Simulation summary

Crystal & Space group & Theory & Mass density [g/cm³] & ΔE vs. competing phases [meV/atom] & DOS at the Fermi level [per eV per atom] \\
\hline
Sm2NiSb4 & P-4m2, #115 & r²SCAN & 7.78 & 18 & 0.45 \\